Relaxed structures from a DFT study of Hf on Si's site at the perfect 60° dislocation in Si (Fd-3m)

They can include metastable forms and reference structures, such as a clean host or a free molecule. Learned potentials proposed many of the starting structures, and made any amorphous part.

The defect in the dipole's cell (HfSi575), relaxed in r2SCAN:
576
Lattice="18.2425 -18.9558 -1.0481 21.6862 18.9558 0.6063 0 0 15.3992" pbc="T T T"
Si 23.826 -0.393 -0.163
Si 25.948 0.479 -0.158
Si 17.631 -2.761 -0.06
Si 19.814 -16.2 0.003
Si 22.102 -15.402 0.018
Si 20.049 -6.721 0.049
Si 22.261 -5.922 0.05
Si 15.48 -3.598 0.005
Si 22.115 -3.555 -0.03
Si 24.324 -2.729 -0.01
Si 15.448 -15.435 0.053
Si 15.621 -13.084 0.125
Si 22.27 -13.034 0.067
Si 17.83 -12.252 0.081
Si 24.545 -12.271 0.11
Si 17.883 -9.892 0.1
Si 24.592 -9.876 0.108
Si 20.096 -9.085 0.078
Si 13.495 -6.835 0.139
Si 26.842 -6.649 0.125
Si 15.638 -5.952 0.082
Si 29.095 -3.308 0.146
Si 11.298 -3.183 0.139
Si 13.528 -9.153 0.165
Si 26.849 -9.075 0.169
Si 29.096 -5.762 0.191
Si 11.325 -9.88 0.329
Si 31.534 -2.643 0.347
Si 10.895 -0.934 0.327
Si 32.214 -0.335 0.449
Si 9.124 -6.151 0.472
Si 38.787 -0.426 0.506
Si 34.486 0.395 0.51
Si 6.912 -6.798 0.59
Si 9.143 -3.864 0.58
Si 34.902 2.735 0.713
Si 4.99 -2.746 0.75
Si 30.703 3.86 0.847
Si 33.006 6.772 0.866
Si 5.434 -0.411 0.963
Si 7.71 0.31 1.034
Si 1.138 0.413 0.968
Si 30.782 6.145 0.976
Si 8.402 2.619 1.13
Si 28.593 9.847 1.121
Si 29.015 0.968 1.232
Si 10.848 3.289 1.342
Si 10.844 5.742 1.296
Si 26.447 6.761 1.303
Si 13.088 9.058 1.316
Si 26.406 9.093 1.286
Si 24.299 13.073 1.346
Si 24.602 3.563 1.402
Si 17.686 5.909 1.435
Si 24.304 5.908 1.396
Si 13.098 6.632 1.362
Si 19.898 6.706 1.433
Si 19.839 9.069 1.401
Si 15.344 9.859 1.374
Si 22.049 9.874 1.374
Si 22.096 12.235 1.392
Si 15.39 12.255 1.37
Si 17.664 13.019 1.41
Si 24.456 15.423 1.414
Si 15.637 2.724 1.5
Si 22.414 2.755 1.522
Si 17.849 3.544 1.52
Si 17.829 15.388 1.457
Si 20.114 16.186 1.47
Si 28.456 3.177 1.553
Si 13.98 -0.458 1.675
Si 20.546 -0.408 1.737
Si 16.12 0.387 1.667
Si 22.723 0.406 1.749
Si 27.154 -0.289 1.767
Si 18.74 -15.398 1.935
Si 18.762 -3.566 1.881
Si 25.55 -3.487 1.949
Si 14.379 -2.809 1.924
Si 20.947 -2.757 1.872
Si 16.497 -16.237 1.954
Si 18.921 -13.038 1.994
Si 21.162 -12.237 1.991
Si 21.217 -9.868 2.002
Si 16.787 -9.099 2.03
Si 23.456 -9.078 2.022
Si 16.736 -6.744 2.008
Si 23.422 -6.696 1.986
Si 18.921 -5.928 1.966
Si 25.658 -5.876 2.026
Si 12.365 -3.908 2.043
Si 27.798 -2.596 2.009
Si 14.559 -12.264 2.056
Si 14.601 -9.926 2.086
Si 27.974 -9.923 2.113
Si 30.229 -6.622 2.14
Si 12.433 -6.191 2.117
Si 32.518 -5.883 2.244
Si 10.23 -9.164 2.298
Si 32.638 -3.496 2.281
Si 34.984 -2.763 2.343
Si 31.159 0.7 2.266
Si 10.226 -6.864 2.36
Si 35.486 -0.43 2.432
Si 37.758 0.38 2.448
Si 5.866 -5.972 2.539
Si 8.126 -2.955 2.54
Si 5.939 -3.643 2.639
Si 33.881 3.625 2.641
Si 31.656 2.941 2.726
Si 10.848 -0.898 2.773
Si 34.034 5.949 2.763
Si 2.187 -0.397 2.892
Si 4.476 0.406 2.931
Si 8.569 -0.672 2.954
Si 4.952 2.742 2.988
Si 29.703 6.824 2.97
Si 29.691 9.128 3.025
Si 7.3 3.464 3.057
Si 7.419 5.856 3.091
Si 9.71 6.597 3.198
Si 11.963 9.899 3.223
Si 25.315 9.917 3.204
Si 25.347 12.248 3.245
Si 12.157 2.624 3.323
Si 14.291 5.875 3.308
Si 27.533 6.065 3.254
Si 16.527 6.688 3.346
Si 23.199 6.717 3.315
Si 16.484 9.068 3.309
Si 23.141 9.073 3.288
Si 18.723 9.856 3.324
Si 18.773 12.225 3.332
Si 21.013 13.027 3.326
Si 25.536 2.789 3.442
Si 14.407 3.492 3.387
Si 21.232 3.554 3.429
Si 21.017 5.91 3.364
Si 21.189 15.387 3.383
Si 23.431 16.222 3.366
Si 12.693 0.304 3.502
Si 19.035 2.75 3.456
Si 17.229 -0.421 3.635
Si 19.393 0.401 3.632
Si 27.595 3.76 3.576
Si 23.926 -0.39 3.7
Si 26.092 0.486 3.712
Si 19.816 -16.196 3.845
Si 15.492 -3.6 3.85
Si 22.113 -3.553 3.818
Si 17.64 -2.765 3.796
Si 24.328 -2.737 3.846
Si 15.43 -15.432 3.879
Si 22.1 -15.394 3.862
Si 22.268 -13.028 3.914
Si 17.83 -12.253 3.926
Si 17.882 -9.891 3.948
Si 20.096 -9.085 3.925
Si 20.049 -6.72 3.895
Si 15.64 -5.956 3.938
Si 22.263 -5.921 3.898
Si 11.223 -2.999 3.853
Si 15.617 -13.078 3.96
Si 24.543 -12.266 3.956
Si 24.591 -9.873 3.955
Si 13.539 -9.182 4.047
Si 26.848 -9.075 4.017
Si 13.511 -6.871 4.044
Si 26.839 -6.649 3.973
Si 29.09 -5.762 4.035
Si 29.081 -3.31 3.989
Si 11.333 -9.903 4.19
Si 31.502 -2.641 4.188
Si 32.043 -0.302 4.219
Si 9.136 -6.096 4.313
Si 34.388 0.41 4.32
Si 6.922 -6.756 4.437
Si 9.137 -3.798 4.407
Si 38.801 -0.432 4.356
Si 34.873 2.742 4.532
Si 5.016 -2.752 4.613
Si 33.006 6.745 4.731
Si 1.129 0.42 4.808
Si 30.782 3.787 4.773
Si 5.534 -0.425 4.852
Si 30.793 6.085 4.857
Si 7.879 0.287 4.971
Si 8.435 2.624 4.991
Si 28.596 9.892 4.975
Si 26.41 6.881 5.138
Si 26.386 9.186 5.127
Si 10.864 3.296 5.201
Si 10.85 5.746 5.151
Si 24.293 5.943 5.246
Si 13.102 6.633 5.213
Si 13.09 9.058 5.168
Si 19.84 9.068 5.25
Si 15.347 9.856 5.226
Si 22.052 9.873 5.221
Si 15.393 12.248 5.223
Si 22.099 12.235 5.241
Si 24.31 13.059 5.197
Si 15.632 2.726 5.342
Si 17.681 5.906 5.286
Si 19.894 6.702 5.285
Si 17.666 13.012 5.259
Si 17.834 15.378 5.306
Si 24.473 15.415 5.272
Si 20.115 16.182 5.316
Si 22.301 2.753 5.403
Si 28.73 2.995 5.44
Si 17.854 3.539 5.363
Si 24.443 3.588 5.357
Si 13.849 -0.501 5.498
Si 16.017 0.376 5.502
Si 20.557 -0.414 5.568
Si 22.72 0.411 5.568
Si 18.765 -3.57 5.735
Si 20.948 -2.761 5.724
Si 27.247 -0.314 5.705
Si 16.5 -16.234 5.78
Si 18.743 -15.401 5.775
Si 18.917 -13.041 5.843
Si 21.16 -12.24 5.842
Si 23.416 -6.704 5.838
Si 18.931 -5.929 5.817
Si 12.295 -3.736 5.807
Si 25.543 -3.506 5.804
Si 14.382 -2.81 5.762
Si 14.589 -12.275 5.914
Si 14.626 -9.949 5.948
Si 21.213 -9.872 5.853
Si 16.798 -9.095 5.882
Si 23.453 -9.084 5.872
Si 16.746 -6.74 5.859
Si 12.387 -6.061 5.934
Si 25.652 -5.889 5.879
Si 27.79 -2.634 5.869
Si 27.974 -9.917 5.962
Si 30.229 -6.614 5.987
Si 10.238 -9.141 6.138
Si 32.518 -5.874 6.087
Si 32.639 -3.483 6.119
Si 10.221 -6.839 6.2
Si 34.984 -2.759 6.181
Si 35.459 -0.422 6.237
Si 31.359 0.653 6.239
Si 37.746 0.383 6.274
Si 5.881 -5.957 6.401
Si 8.188 -2.95 6.416
Si 5.983 -3.627 6.507
Si 29.083 0.884 6.462
Si 33.991 3.624 6.524
Si 31.807 2.936 6.628
Si 34.069 5.95 6.621
Si 2.163 -0.393 6.72
Si 4.435 0.416 6.74
Si 4.946 2.748 6.829
Si 29.703 6.856 6.81
Si 8.771 -0.726 6.913
Si 7.297 3.479 6.897
Si 7.417 5.866 6.936
Si 29.699 9.154 6.868
Si 9.709 6.604 7.046
Si 27.495 6.2 7.061
Si 23.139 9.087 7.144
Si 11.964 9.905 7.072
Si 25.317 9.926 7.083
Si 25.358 12.26 7.11
Si 12.165 2.594 7.182
Si 14.412 3.483 7.241
Si 27.563 3.925 7.197
Si 14.289 5.867 7.161
Si 21.016 5.915 7.219
Si 16.524 6.683 7.199
Si 23.197 6.733 7.174
Si 16.483 9.064 7.159
Si 18.721 9.853 7.174
Si 18.771 12.222 7.183
Si 21.009 13.024 7.175
Si 21.18 15.385 7.231
Si 23.416 16.225 7.204
Si 19.004 2.747 7.323
Si 25.566 2.798 7.282
Si 21.186 3.555 7.319
Si 12.758 0.278 7.427
Si 17.227 -0.418 7.451
Si 23.83 -0.396 7.537
Si 19.404 0.4 7.464
Si 25.97 0.447 7.538
Si 17.631 -2.761 7.64
Si 19.808 -16.2 7.698
Si 15.501 -15.434 7.741
Si 22.098 -15.403 7.714
Si 20.049 -6.721 7.749
Si 15.481 -3.596 7.705
Si 22.11 -3.557 7.671
Si 24.319 -2.735 7.694
Si 15.632 -13.082 7.824
Si 22.268 -13.034 7.765
Si 24.544 -12.271 7.809
Si 17.838 -12.249 7.781
Si 17.887 -9.889 7.801
Si 24.592 -9.876 7.807
Si 20.099 -9.084 7.778
Si 13.5 -6.83 7.839
Si 26.843 -6.648 7.825
Si 15.642 -5.949 7.783
Si 22.261 -5.923 7.75
Si 29.098 -3.303 7.846
Si 11.3 -3.177 7.84
Si 13.538 -9.149 7.867
Si 26.849 -9.075 7.868
Si 29.096 -5.758 7.889
Si 11.339 -9.878 8.033
Si 31.54 -2.638 8.045
Si 10.895 -0.928 8.029
Si 32.231 -0.332 8.149
Si 9.127 -6.141 8.176
Si 38.784 -0.424 8.205
Si 34.506 0.389 8.206
Si 6.912 -6.781 8.297
Si 9.145 -3.855 8.283
Si 4.989 -2.745 8.449
Si 34.983 2.719 8.387
Si 30.782 3.847 8.589
Si 33.023 6.773 8.568
Si 5.433 -0.41 8.663
Si 7.709 0.31 8.734
Si 1.137 0.411 8.666
Si 30.81 6.131 8.69
Si 8.401 2.619 8.829
Si 28.593 9.869 8.831
Si 29.039 0.96 8.894
Si 10.849 3.289 9.041
Si 10.844 5.743 8.996
Si 26.424 6.841 9.032
Si 13.089 9.058 9.016
Si 26.388 9.156 9.003
Si 24.296 13.08 9.041
Si 28.623 3.212 9.103
Si 17.683 5.91 9.138
Si 24.292 5.941 9.101
Si 13.099 6.632 9.062
Si 19.894 6.707 9.139
Si 19.837 9.07 9.102
Si 15.346 9.859 9.074
Si 22.045 9.879 9.075
Si 22.094 12.239 9.091
Si 15.391 12.255 9.07
Si 17.665 13.019 9.109
Si 24.453 15.428 9.111
Si 15.64 2.726 9.206
Si 17.853 3.546 9.233
Si 24.469 3.591 9.202
Si 17.828 15.389 9.157
Si 20.114 16.188 9.169
Si 22.322 2.752 9.261
Si 13.982 -0.457 9.376
Si 20.548 -0.41 9.437
Si 16.121 0.387 9.369
Si 27.198 -0.282 9.49
Si 22.724 0.41 9.454
Si 18.749 -15.399 9.64
Si 18.761 -3.566 9.582
Si 25.55 -3.491 9.65
Si 14.38 -2.808 9.626
Si 20.945 -2.758 9.574
Si 16.51 -16.239 9.662
Si 18.923 -13.039 9.695
Si 21.164 -12.238 9.692
Si 21.217 -9.869 9.703
Si 16.794 -9.095 9.732
Si 23.456 -9.079 9.722
Si 16.738 -6.743 9.709
Si 23.422 -6.698 9.687
Si 18.923 -5.926 9.667
Si 25.656 -5.879 9.726
Si 12.367 -3.905 9.744
Si 27.792 -2.6 9.708
Si 14.574 -12.257 9.759
Si 14.61 -9.923 9.788
Si 27.974 -9.923 9.812
Si 30.229 -6.622 9.838
Si 12.436 -6.188 9.817
Si 32.519 -5.882 9.944
Si 10.234 -9.159 9.995
Si 32.636 -3.495 9.98
Si 34.983 -2.763 10.044
Si 31.166 0.718 9.963
Si 10.231 -6.86 10.061
Si 35.487 -0.43 10.138
Si 5.862 -5.961 10.245
Si 8.125 -2.95 10.242
Si 37.759 0.38 10.152
Si 5.938 -3.634 10.342
Si 34.024 3.619 10.32
Si 31.846 2.929 10.389
Si 10.848 -0.896 10.474
Si 34.056 5.944 10.46
Si 2.183 -0.395 10.592
Si 4.474 0.406 10.631
Si 8.569 -0.669 10.655
Si 4.947 2.743 10.688
Si 29.715 6.837 10.663
Si 29.697 9.138 10.727
Si 7.297 3.464 10.756
Si 7.418 5.855 10.791
Si 27.538 6.116 10.948
Si 9.709 6.597 10.897
Si 11.963 9.9 10.922
Si 25.295 9.956 10.917
Si 12.157 2.624 11.024
Si 14.291 5.875 11.009
Si 16.526 6.689 11.05
Si 23.194 6.729 11.028
Si 16.484 9.069 11.01
Si 23.134 9.083 10.994
Si 18.722 9.858 11.026
Si 18.773 12.227 11.033
Si 25.338 12.277 10.951
Si 21.012 13.029 11.028
Si 14.406 3.492 11.09
Si 27.624 3.804 11.149
Si 21.015 5.913 11.071
Si 21.187 15.39 11.084
Si 23.43 16.223 11.067
Si 12.693 0.304 11.203
Si 19.033 2.751 11.184
Si 25.567 2.82 11.154
Si 21.228 3.559 11.188
Si 17.23 -0.423 11.336
Si 19.395 0.401 11.335
Si 23.945 -0.372 11.401
Si 26.12 0.507 11.419
Si 22.118 -3.546 11.519
Si 17.637 -2.768 11.498
Si 24.333 -2.726 11.544
Si 19.814 -16.196 11.555
Si 15.454 -15.434 11.599
Si 22.099 -15.395 11.566
Si 22.268 -13.029 11.616
Si 17.834 -12.252 11.629
Si 17.886 -9.89 11.649
Si 20.099 -9.083 11.627
Si 20.052 -6.717 11.596
Si 15.634 -5.964 11.639
Si 22.266 -5.916 11.598
Si 15.489 -3.607 11.551
Si 11.223 -2.998 11.553
Si 15.623 -13.079 11.664
Si 24.543 -12.267 11.656
Si 24.591 -9.874 11.655
Si 13.524 -9.201 11.745
Si 26.848 -9.076 11.716
Si 13.503 -6.886 11.744
Si 26.839 -6.651 11.673
Si 29.09 -5.763 11.734
Si 29.08 -3.313 11.686
Si 11.315 -9.938 11.883
Si 31.5 -2.638 11.886
Si 32.031 -0.295 11.912
Si 9.136 -6.093 12.012
Si 34.381 0.41 12.027
Si 6.923 -6.75 12.139
Si 9.137 -3.796 12.107
Si 38.799 -0.431 12.062
Si 28.991 2.207 12.154
Si 5.014 -2.747 12.316
Si 34.907 2.735 12.25
Si 30.791 3.695 12.353
Si 32.975 6.7 12.423
Si 1.127 0.419 12.513
Si 30.752 6.012 12.546
Si 5.533 -0.422 12.554
Si 7.878 0.288 12.672
Si 8.432 2.625 12.691
Si 28.589 9.9 12.669
Si 26.413 6.912 12.829
Si 26.377 9.21 12.822
Si 10.861 3.296 12.9
Si 10.849 5.747 12.851
Si 24.313 5.936 12.939
Si 13.101 6.634 12.913
Si 13.09 9.059 12.867
Si 15.346 9.857 12.926
Si 22.049 9.877 12.928
Si 15.392 12.25 12.923
Si 22.096 12.238 12.945
Si 24.305 13.066 12.908
Si 15.627 2.723 13.048
Si 17.681 5.905 12.989
Si 19.895 6.703 12.991
Si 19.838 9.069 12.953
Si 17.665 13.014 12.961
Si 17.832 15.38 13.008
Si 24.47 15.421 12.977
Si 20.114 16.184 13.019
Si 22.398 2.776 13.134
Si 17.846 3.538 13.077
Si 24.581 3.59 13.131
Si 13.847 -0.507 13.197
Si 16.015 0.373 13.202
Si 20.567 -0.404 13.267
Si 22.732 0.422 13.27
Si 18.769 -3.567 13.435
Si 20.953 -2.753 13.423
Si 27.201 -0.345 13.432
Si 16.494 -16.234 13.507
Si 18.739 -15.402 13.49
Si 18.918 -13.042 13.546
Si 21.16 -12.241 13.544
Si 23.415 -6.705 13.537
Si 18.931 -5.927 13.517
Si 12.288 -3.749 13.506
Si 25.542 -3.51 13.501
Si 14.376 -2.819 13.462
Si 14.581 -12.278 13.612
Si 14.62 -9.952 13.647
Si 21.213 -9.873 13.554
Si 16.794 -9.097 13.581
Si 23.453 -9.085 13.572
Si 16.746 -6.741 13.559
Si 12.374 -6.079 13.632
Si 25.65 -5.892 13.578
Si 27.789 -2.646 13.568
Si 27.974 -9.917 13.661
Si 30.228 -6.614 13.686
Si 10.21 -9.178 13.828
Si 32.517 -5.872 13.787
Si 32.637 -3.48 13.817
Si 10.206 -6.867 13.894
Si 34.983 -2.757 13.885
Si 35.451 -0.418 13.942
Si 31.318 0.638 13.941
Si 37.741 0.383 13.981
Si 5.88 -5.957 14.102
Si 8.187 -2.95 14.116
Si 5.982 -3.627 14.207
Si 29.032 0.875 14.164
Si 33.957 3.631 14.216
Si 31.759 2.922 14.294
Si 34.055 5.952 14.319
Si 2.164 -0.392 14.424
Si 4.436 0.417 14.442
Si 4.948 2.748 14.531
Hf 28.547 3.662 14.49
Si 29.623 6.783 14.487
Si 29.666 9.103 14.548
Si 8.771 -0.726 14.613
Si 7.298 3.479 14.598
Si 7.418 5.866 14.636
Si 27.402 6.002 14.695
Si 9.709 6.604 14.746
Si 23.143 9.079 14.844
Si 11.963 9.906 14.772
Si 25.321 9.919 14.791
Si 25.36 12.254 14.816
Si 12.159 2.591 14.881
Si 14.403 3.481 14.941
Si 14.288 5.867 14.861
Si 21.03 5.912 14.918
Si 16.522 6.684 14.899
Si 23.215 6.724 14.87
Si 16.482 9.064 14.86
Si 18.719 9.854 14.876
Si 18.77 12.223 14.884
Si 21.008 13.025 14.878
Si 21.18 15.385 14.933
Si 23.416 16.226 14.91
Si 19.025 2.748 15.022
Si 25.996 2.878 14.969
Si 21.216 3.553 15.016
Si 17.229 -0.418 15.15
Si 12.757 0.276 15.125
Si 19.406 0.4 15.161
